DFT results

## reduced-density amorphous InGaZnO₄ (ρ = 4.75 g cm⁻³), Zn atom (bonded to 4 O; 3.93 Å from the defect) at an O vacancy holding two H (charge 0; as two H on metals; the missing O was bonded to 2 In and 1 Ga; nearest metals Ga at 1.9 Å, In at 2.3 Å, In at 2.3 Å, In at 3.5 Å and Zn at 4.0 Å)
r2SCAN meta-GGA results
remark: such values missed their lab check; a learned potential made the glass
quadrupole coupling C_Q of ⁶⁷Zn: 27.9 MHz
field-gradient asymmetry η: 0.49

## amorphous In-Zn mixed oxide with a molar In-to-Zn ratio of 1:1, Zn atom (bonded to 4 O; 3.69 Å from the defect) at an O vacancy (charge 0; the missing O was bonded to 2 In and 1 Zn; nearest metals In at 1.7 Å, Zn at 1.7 Å, In at 1.8 Å, Zn at 3.4 Å and Zn at 3.5 Å)
HSE06 on r2SCAN geometries results
remark: such values missed their lab check; a learned potential made the glass
quadrupole coupling C_Q of ⁶⁷Zn: -21.1 MHz

## a-InGaZnO (In:Ga:Zn = 4:2:3), Zn atom (bonded to 4 O; to 5 O without the defect; 3.87 Å from the defect) at interstitial H (charge -1; as a hydroxyl; nearest metals Zn at 2.7 Å, Ga at 2.7 Å, Zn at 2.7 Å, In at 2.8 Å and In at 3.0 Å)
HSE06 on r2SCAN geometries results
remark: such values missed their lab check; a learned potential made the glass; metals trap two of the electrons, and in HSE06 such forms are almost never as stable as charge +1; includes a lasting rearrangement of the glass
quadrupole coupling C_Q of ⁶⁷Zn: 16.1 MHz

## amorphous In-Ga-Zn oxide (In:Ga:Zn = 1:1:4), Zn atom (bonded to 4 O; 3.57 Å from the defect) at interstitial H (charge -1; as a hydroxyl; nearest metals Zn at 2.2 Å, Zn at 2.4 Å, Zn at 2.4 Å, Ga at 2.6 Å and In at 2.9 Å)
HSE06 on r2SCAN geometries results
remark: such values missed their lab check; a learned potential made the glass; it may ionize in a larger cell; metals trap two of the electrons, and in HSE06 such forms are almost never as stable as charge +1
quadrupole coupling C_Q of ⁶⁷Zn: 18.2 MHz

## amorphous In-Ga-Zn oxide (In:Ga:Zn = 1:3:6), Zn atom (bonded to 4 O; 3.99 Å from the defect) at an O vacancy holding one H (charge -1; as H on metal; the missing O was bonded to 1 In, 2 Ga and 1 Zn; nearest metals Ga at 1.7 Å, Ga at 1.7 Å, Zn at 1.9 Å, In at 2.6 Å and Ga at 3.2 Å)
LAK on r2SCAN geometries results
remark: such values missed their lab check; a learned potential made the glass; metals trap two of the electrons, and in HSE06 such forms are almost never as stable as charge +1
quadrupole coupling C_Q of ⁶⁷Zn: -21.2 MHz

## a-InGaZnO (In:Ga:Zn = 3:1:2), Zn atom (bonded to 4 O; 3.98 Å from the defect) at an O vacancy (charge 0; the missing O was bonded to 2 In and 1 Ga; nearest metals In at 1.7 Å, In at 1.9 Å, Ga at 2.3 Å, In at 3.3 Å and In at 3.7 Å)
r2SCAN meta-GGA results
remark: such values missed their lab check; a learned potential made the glass; it may ionize in a larger cell
quadrupole coupling C_Q of ⁶⁷Zn: -22.2 MHz
field-gradient asymmetry η: 0.72

## amorphous In-Zn mixed oxide with a molar In-to-Zn ratio of 1:2, Zn atom (bonded to 3 O at 1.94 to 1.95 Å), defect-free, melt-quenched sample 2
r2SCAN meta-GGA results
remark: such values missed their lab check; a learned potential made the glass
quadrupole coupling C_Q of ⁶⁷Zn: 48.0 MHz
field-gradient asymmetry η: 0.23

## amorphous In-Zn mixed oxide with a molar In-to-Zn ratio of 1:5, Zn atom (bonded to 4 O; 3.97 Å from the defect) at interstitial H (charge -1; as a hydroxyl; nearest metals Zn at 2.4 Å, Zn at 2.5 Å, Zn at 2.5 Å, Zn at 2.5 Å and Zn at 2.6 Å)
HSE06 on r2SCAN geometries results
remark: such values missed their lab check; a learned potential made the glass; it may ionize in a larger cell; metals trap two of the electrons, and in HSE06 such forms are almost never as stable as charge +1
quadrupole coupling C_Q of ⁶⁷Zn: 27.5 MHz

## a-InGaZnO (In:Ga:Zn = 2:1:1), Zn atom (bonded to 4 O; 2.56 Å from the defect) at interstitial H (charge -1; as a hydroxyl; nearest metals Zn at 2.5 Å, Zn at 2.6 Å, In at 2.6 Å, In at 2.8 Å and Ga at 2.8 Å)
LAK on r2SCAN geometries results
remark: such values missed their lab check; a learned potential made the glass; metals trap two of the electrons, and in HSE06 such forms are almost never as stable as charge +1; includes a lasting rearrangement of the glass; the sign means little, as η is near 1
quadrupole coupling C_Q of ⁶⁷Zn: -9.7 MHz

## amorphous In-Ga-Zn oxide (In:Ga:Zn = 2:2:1), Zn atom (bonded to 4 O at 1.97 to 2.04 Å), defect-free, quenched sample 5
r2SCAN meta-GGA results
remark: such values missed their lab check; a learned potential made the glass
quadrupole coupling C_Q of ⁶⁷Zn: -11.2 MHz
field-gradient asymmetry η: 0.52

## a-InGaZnO (In:Ga:Zn = 1:1:2), Zn atom (neighbours O at 1.94, 1.97 and 2.09 Å; H at 1.67 Å; nearest metal Zn at 2.63 Å; 1.67 Å from the defect) at an O vacancy holding one H (charge +1; as H on metal; the missing O was bonded to 1 In and 2 Zn; nearest metals Zn at 1.8 Å, Zn at 1.9 Å, In at 2.8 Å, Zn at 2.8 Å and Zn at 3.3 Å)
LAK on r2SCAN geometries results
remark: such values missed their lab check; a learned potential made the glass
quadrupole coupling C_Q of ⁶⁷Zn: 20.7 MHz
field-gradient asymmetry η: 0.63

## a-InGaZnO (In:Ga:Zn = 1:3:2), Zn atom (neighbours O at 2.01, 2.01, 2.09, 2.10 and 2.21 Å; nearest metal Ga at 2.88 Å; 2.74 Å from the defect) at an O vacancy (charge +2; the missing O was bonded to 2 In and 1 Zn; nearest metals In at 2.2 Å, In at 2.5 Å, Zn at 2.7 Å, Ga at 3.4 Å and Ga at 3.5 Å)
LAK on r2SCAN geometries results
remark: such values missed their lab check; a learned potential made the glass; includes a lasting rearrangement of the glass
quadrupole coupling C_Q of ⁶⁷Zn: 30.4 MHz
field-gradient asymmetry η: 0.07

## amorphous In-Zn mixed oxide with a molar In-to-Zn ratio of 1:3, Zn atom (bonded to 3 O and 1 H; to 4 O without the defect; 1.76 Å from the defect) at interstitial H (charge -1; as H on metal; nearest metals Zn at 1.6 Å, Zn at 1.8 Å, In at 2.2 Å, Zn at 2.6 Å and Zn at 3.4 Å)
r2SCAN meta-GGA results
remark: such values missed their lab check; a learned potential made the glass; usually not the lowest form at this charge; includes a lasting rearrangement of the glass
quadrupole coupling C_Q of ⁶⁷Zn: 25.1 MHz
field-gradient asymmetry η: 0.48

## a-InGaZnO (In:Ga:Zn = 5:1:6), Zn atom (bonded to 5 O; to 4 O without the defect; 3.63 Å from the defect) at an O vacancy holding one H (charge -1; as H on metal; the missing O was bonded to 2 In and 2 Zn; nearest metals In at 1.6 Å, In at 1.9 Å, In at 2.5 Å, Zn at 2.5 Å and Zn at 2.8 Å)
r2SCAN meta-GGA results
remark: such values missed their lab check; a learned potential made the glass; it may ionize in a larger cell; metals trap two of the electrons, and in HSE06 such forms are almost never as stable as charge +1; includes a lasting rearrangement of the glass; the sign means little, as η is near 1
quadrupole coupling C_Q of ⁶⁷Zn: -13.1 MHz
field-gradient asymmetry η: 0.97

## a-InGaZnO (In:Ga:Zn = 2:1:2), Zn atom (bonded to 4 O; to 5 O without the defect; 3.08 Å from the defect) at an O vacancy (charge +2; the missing O was bonded to 2 Ga and 1 Zn; nearest metals Zn at 2.1 Å, Ga at 2.3 Å, Ga at 2.8 Å, Zn at 3.1 Å and In at 3.1 Å)
LAK on r2SCAN geometries results
remark: such values missed their lab check; a learned potential made the glass; the sign means little, as η is near 1
quadrupole coupling C_Q of ⁶⁷Zn: 26.4 MHz

## a-InGaZnO (In:Ga:Zn = 1:2:1), Zn atom (bonded to 3 O and 1 H; to 4 O without the defect; 1.92 Å from the defect) at an O vacancy holding two H (charge 0; as two H on metals; the missing O was bonded to 1 In, 2 Ga and 1 Zn; nearest metals Zn at 1.9 Å, Ga at 2.0 Å, In at 2.2 Å, Ga at 3.0 Å and Ga at 3.2 Å)
r2SCAN meta-GGA results
remark: such values missed their lab check; a learned potential made the glass; includes a lasting rearrangement of the glass
quadrupole coupling C_Q of ⁶⁷Zn: 29.8 MHz
field-gradient asymmetry η: 0.76

## a-InGaZnO (In:Ga:Zn = 3:1:1), Zn atom (bonded to 4 O at 1.90 to 2.13 Å), defect-free, melt-quenched sample 3
r2SCAN meta-GGA results
remark: such values missed their lab check; a learned potential made the glass; the sign means little, as η is near 1
quadrupole coupling C_Q of ⁶⁷Zn: 32.7 MHz
field-gradient asymmetry η: 0.92

## amorphous Ga-Zn mixed oxide with a molar Ga-to-Zn ratio of 1:5, Zn atom (bonded to 3 O; to 4 O without the defect; 1.71 Å from the defect) at an O vacancy (charge 0; the missing O was bonded to 4 Zn; nearest metals Zn at 1.5 Å, Zn at 1.7 Å, Zn at 2.0 Å, Zn at 2.1 Å and Zn at 2.8 Å)
LAK on r2SCAN geometries results
remark: such values missed their lab check; a learned potential made the glass
quadrupole coupling C_Q of ⁶⁷Zn: -23.8 MHz

## amorphous In-Zn mixed oxide with a molar In-to-Zn ratio of 5:1, Zn atom (bonded to 4 O at 1.93 to 2.10 Å), defect-free, melt-quenched sample 2
LAK on r2SCAN geometries results
remark: such values missed their lab check; a learned potential made the glass; the sign means little, as η is near 1
quadrupole coupling C_Q of ⁶⁷Zn: 10.2 MHz

## amorphous In-Ga-Zn oxide (In:Ga:Zn = 4:1:1), Zn atom (bonded to 5 O at 1.92 to 2.16 Å), defect-free, quenched sample 2
r2SCAN with semicore states results
remark: such values missed their lab check; a learned potential made the glass
quadrupole coupling C_Q of ⁶⁷Zn: -19.2 MHz